{"compound": "methylated amorphous SiO2 as a model for SiOCH, with 2.8 Si–CH3 nm⁻² and 1.4 OH nm⁻²", "system": "reaction O-H* + Ru(tmm)(CO)3 → O-Ru(CO)3(tmm·H)* (Ru(tmm)(CO)3 = tricarbonyl(trimethylenemethane)ruthenium) at a full inhibitor layer of (dimethylamino)dimethyl(octyl)silane (bound by SiMe2(nOct)(NMe2) + H* → SiC10H23* + C2H7N; 0.7 per nm²), slab cell with a surface area of 1.45 nm²", "method": "HSE06-D3(BJ)//r2SCAN+rVV10", "remark": "not checked against measurements; one patch of a glass that a learned potential made; the slab may have a lower form", "energy of the transition state with respect to the separated reactants [eV]": 2.25, "activation energy Ea referenced to the adsorbed state [eV]": 2.83, "change in transition-state energy on inhibition, inhibited minus uninhibited, most favourable site on each surface [eV]": 1.81, "reaction energy from the separated reactants to the adsorbed products [eV]": 1.41}
{"compound": "gaseous TiClI⁺", "system": "doublet, cation of: chloroiodotitanium", "method": "ωB97X-D3(BJ)", "ω_1 (harmonic, 3 modes in ascending order) [cm-1]": 71, "ω_2 (harmonic, 3 modes in ascending order) [cm-1]": 346, "ω_3 (harmonic, 3 modes in ascending order) [cm-1]": 540}
{"compound": "gas-phase reaction Ba(EtCp)2 → Ba(EtCp) + EtCp", "method": "a collision-limit estimate on r2SCAN-D4//PBE0-D3(BJ)", "remark": "not checked against measurements", "log10 of an upper bound on the high-pressure rate constant in s⁻¹ at 200 °C": -18.6, "log10 of an upper bound on the high-pressure rate constant in s⁻¹ at 300 °C": -11.7, "log10 of an upper bound on the high-pressure rate constant in s⁻¹ at 400 °C": -6.9}
{"compound": "non-crystalline Al2O3 carrying 7.2 OH per nm² of surface", "system": "intact adsorbed TaCl5, areal coverage of 0.90 per square nanometer", "method": "r2SCAN on r2SCAN+rVV10 geometries", "remark": "one small patch, and a learned potential made the glass; the surface is metastable, as it has a lower form; a bond of the surface opens", "vacuum level with the adsorbate relative to that of the adsorbate-free surface [eV]": 1.52}
{"compound": "gaseous SeHEt", "system": "name: ethylhydridoselenium", "method": "ωB97M-V//ωB97X-D3(BJ)", "remark": "the ion is at best metastable", "selenium 4p content of the orbital containing the added electron in the fragmented negative ion [%]": 98, "root-mean-square (RMS) radius of the attached electron's orbital in the fragmented anion [angstrom]": 1.6}
{"compound": "Cu replacing Mo at the coincidence heterointerface of the tetragonal polymorph of MoSi2, (110) face, and the Ti-terminated (111) face of TiN", "system": "on the most strongly compressed Mo site, 0.71 nm²/solute, 4:9 matched surface cells, rotated 0.1°, TiN strained by 0.9%/0.6%", "method": "DFT-r2SCAN", "remark": "not checked against measurements; an idealized interface, with no sites tried inside the TiN", "segregation energy from substitutional solution in the MoSi2 bulk (negative when the solute is bound) [eV]": -0.07}
{"compound": "Pd adatom on a free-standing 1T-HfS2 monolayer with a nearest-neighbour S divacancy across the layer, one vacancy in the top and one in the bottom face", "system": "relaxed adsorbed position, 46 atoms per periodic cell of the sheet", "method": "HSE06+rVV10 on r2SCAN+rVV10 geometries", "highest occupied level relative to vacuum on the atom side [eV]": -5.00, "lowest unoccupied level relative to vacuum on the atom side [eV]": -4.69}
{"compound": "the aqueous cleavage of the Si-N bond of SiF3-NHSiH3 (a cluster model of silicon nitride) by water (helped by acetic acid)", "system": "3 further explicit waters, etchant at 1 mol/L, associative path", "method": "ωB97M-V/C-PCM//B3LYP-D4", "remark": "this method missed its lab check; the change with temperature is unreliable; ωB97M-V's Si-N barriers are far below those from measured etch rates", "base-10 logarithm of the per-bond Eyring rate in s⁻¹ at 80 °C and an etchant concentration of 1 mol L⁻¹": 5.3}